First-principles data

Task: estimate the PET-OMat-S (machine-learned potential) result for the (010) facet of Al2Ni2CoTi (Amm2) (4.0 Å thick film).
Answer: surface energy σ 1.55 J m-2

Task: estimate the DFT-PBE result for the (110) facet of L10 PtCo (11.4 Å thick film).
Answer: magnetic moment 1.17 μ_B/atom

Q: What does DFT-PBEsol give for the (110) facet of Mo2WNb2 (C2/m) (8.5 Å thick film)?
A: The surface energy σ is 3.16 J m-2.

Q: What does DFT-PBE give for the (001) facet of TiSiGe (P2/c) (6.0 Å thick film)?
A: The workfunction is 4.55 eV.

Task: estimate the DFT-r2SCAN result for the (0001) facet of Al2Ni9Ge (P-3m1) (12.2 Å thick film) (remark: doubtful).
Answer: workfunction 4.84 eV

Task: estimate the DFT-r2SCAN result for the (100) facet of ordered GaP0.5As0.5 (Pmn21) (7.9 Å thick film).
Answer: ionization energy 5.43 eV

Task: estimate the DFT-r2SCAN result for a neutral Te vacancy (site 3 of 4) in WSTe (P3m1) (36-atom cell) (remark: doubtful).
Answer: average DOS within approximately ±0.4 eV of the Fermi level 0.095 states/eV per atom

Q: What does DFT (LDA) give for a slab cut parallel to the (100) plane of NiPdGe2 (film thickness ~9 Å, plane indexed on the ordered lattice)?
A: The workfunction is 4.90 eV.

Q: What does DFT-HSE06 give for the (100) facet of In2CuPS2 (I-4m2) (4.0 Å thick film)?
A: The electron affinity χ is 3.82 eV.

Task: estimate the SevenNet-l3i5 (machine-learned potential) result for Zr_Ti[0] in ordered Zr0.5Ti0.5Si2 (P2/c) (36-atom cell, chemical potentials of the pure elements).
Answer: formation energy E_f 0.16 eV

Task: estimate the DFT-PBEsol result for ordered Cd0.5Zn0.5O (Pmc21).
Answer: atomic volume 13.9 Å³ per atom

Q: What does DFT-PBE give for Mg2SnGe5O8 (Pm)?
A: The calculated band-gap energy is 1.08 eV.